Simulation summary

When a single H₂S molecule on a free-standing nanoporous h-BN monolayer (one N and its three nearest neighbours removed, 6 pore-edge atoms substituted by O) (at the saddle point for passage through the sheet) is calculated with r²SCAN+rVV10, the harmonic wavenumber of the guest with the sheet held still (7th highest mode) is 206 cm-1, the harmonic wavenumber of the guest with the sheet held still (8th highest mode) is 173 cm-1 and the imaginary wavenumber along the path with the sheet held still is 115 cm-1.
When one He atom on free-standing pristine monolayer 1T-PtSe2 (at the saddle point for passage through the sheet) is calculated with r²SCAN+rVV10 (remark: bonds of the sheet break open), the harmonic wavenumber of the guest with the sheet held still (highest mode) is 782 cm-1, the harmonic wavenumber of the guest with the sheet held still (2nd highest mode) is 705 cm-1 and the imaginary wavenumber along the path with the sheet held still is 285 cm-1.
We ran r²SCAN+rVV10 on one B atom on free-standing pristine hexagonal bilayer SiO2 (at the transition state for passing through) and found that its harmonic wavenumber of the guest with the sheet held still (highest mode) is 218 cm-1, its harmonic wavenumber of the guest with the sheet held still (2nd highest mode) is 198 cm-1 and its harmonic wavenumber of the guest with the sheet held still (3rd highest mode, negative if imaginary) is -146 cm-1.
When one Ne atom on free-standing pristine monolayer 1T-HfS2 (at the saddle point for passage through the sheet) is calculated with r²SCAN+rVV10 (remark: bonds of the sheet break open), the harmonic wavenumber of the guest with the sheet held still (highest mode) is 367 cm-1, the harmonic wavenumber of the guest with the sheet held still (2nd highest mode) is 228 cm-1 and the real wavenumber along the path with the sheet held still is 142 cm-1.
When atomic hydrogen (one atom) on a free-standing pristine two-layer sheet of hexagonal SiO₂ (where it comes down on the surface) is calculated with r²SCAN+rVV10 (remark: within the noise), the harmonic wavenumber of the guest with the sheet held still (highest mode) is 184 cm-1, the harmonic wavenumber of the guest with the sheet held still (2nd highest mode) is 88 cm-1 and the harmonic wavenumber of the guest with the sheet held still (3rd highest mode, negative if imaginary) is -151 cm-1.
We ran r²SCAN+rVV10 on one Ne atom on free-standing graphene with a ten-atom hole (two fused rings) whose 8 rim atoms each carry one H (at the saddle point for passage through the sheet) and found that its harmonic wavenumber of the guest with the sheet held still (highest mode) is 117 cm-1.
When CO/porous graphene (one molecule, free-standing sheet, fused two-ring C10 unit removed, 8 rim atoms with one H each) (at the saddle point for passage through the sheet) is calculated with r²SCAN+rVV10 (remark: within the noise), the harmonic wavenumber of the guest with the sheet held still (4th highest mode) is 91 cm-1, the harmonic wavenumber of the guest with the sheet held still (5th highest mode) is 30 cm-1 and the imaginary wavenumber along the path with the sheet held still is 55 cm-1.
When one Se atom on free-standing monolayer h-BN with a divacancy (where it comes down on the surface) is calculated with r²SCAN+rVV10, the harmonic wavenumber of the guest with the sheet held still (highest mode) is 278 cm-1, the harmonic wavenumber of the guest with the sheet held still (2nd highest mode) is 271 cm-1 and the harmonic wavenumber of the guest with the sheet held still (3rd highest mode) is 170 cm-1.
When one Br atom on free-standing graphene with a single C vacancy (where it lands) is calculated with r²SCAN+rVV10, the harmonic wavenumber of the guest with the sheet held still (highest mode) is 239 cm-1 and the harmonic wavenumber of the guest with the sheet held still (2nd highest mode) is 106 cm-1.
We ran r²SCAN+rVV10 on one nitrogen atom on suspended defect-free monolayer 1H-MoS₂ (where it comes down on the surface) (remark: within the noise) and found that its harmonic wavenumber of the guest with the sheet held still (3rd highest mode) is 43 cm-1.